DFT results

gaseous AlMe2(OSiMe3) (name: dimethyl(trimethylsiloxo)aluminium) was studied in ωB97M-V//ωB97X-D3(BJ) (remark: the ion is at best metastable), where its root-mean-square radius of the extra electron's orbital in the relaxed anion equals 2.5 Å. Within ωB97M-V//ωB97X-D3(BJ), gaseous GaMe2(NEtMe) (name: (ethylmethylamido)dimethylgallium) (remark: the ion is at best metastable) is found to have a root-mean-square radius of the extra electron's orbital in the relaxed anion of 2.5 Å. gaseous GaMe3(PH3) (name: trimethyl(phosphine)gallium) was studied in ωB97M-V//ωB97X-D3(BJ) (remark: the ion is at best metastable), where its root-mean-square radius of the extra electron's orbital in the relaxed anion equals 2.5 Å. Within ωB97M-V//ωB97X-D3(BJ), gaseous SiMe2(OEt) (name: ethoxodimethylsilicon) is found to have a root-mean-square radius of the extra electron's orbital in the relaxed anion of 1.9 Å. gaseous GaHFCl (name: chlorofluorohydridogallium) was studied in ωB97M-V//ωB97X-D3(BJ), where its root-mean-square radius of the extra electron's orbital in the relaxed anion equals 1.9 Å. Within ωB97M-V//ωB97X-D3(BJ), gaseous AlMe2(Me-amd) (name: (N,N'-dimethylacetamidinato)dimethylaluminium) (remark: the ion is at best metastable) is found to have a root-mean-square radius of the extra electron's orbital in the relaxed anion of 2.2 Å. gaseous IrCl(CO)2 (name: dicarbonylchloroiridium) was studied in ωB97M-V//ωB97X-D3(BJ), where its root-mean-square radius of the extra electron's orbital in the relaxed anion equals 1.9 Å. Within ωB97M-V//ωB97X-D3(BJ), gaseous GaMe2(nBu) (name: butyldimethylgallium) (remark: the ion is at best metastable) is found to have a root-mean-square radius of the extra electron's orbital in the relaxed anion of 2.4 Å. gaseous GaMeEt (name: ethyl(methyl)gallium) was studied in ωB97M-V//ωB97X-D3(BJ), where its root-mean-square radius of the extra electron's orbital in the relaxed anion equals 2.2 Å. gaseous InMe(nBu) (name: butyl(methyl)indium) was studied in ωB97M-V//ωB97X-D3(BJ), where its root-mean-square radius of the extra electron's orbital in the relaxed anion equals 2.3 Å. Within ωB97M-V//ωB97X-D3(BJ), gaseous AlMe2(NMe2) (name: (dimethylamido)dimethylaluminium) (remark: the ion is at best metastable) is found to have a root-mean-square radius of the extra electron's orbital in the relaxed anion of 2.8 Å. Within ωB97M-V//ωB97X-D3(BJ), gaseous SnMe3(OSiH3) (name: trimethyl(siloxo)tin) (remark: the ion is at best metastable) is found to have a root-mean-square radius of the extra electron's orbital in the relaxed anion of 2.2 Å. Within ωB97M-V//ωB97X-D3(BJ), gaseous Mo(CO)4(N2) (name: tetracarbonyl(dinitrogen)molybdenum) is found to have a root-mean-square radius of the extra electron's orbital in the relaxed anion of 2.2 Å.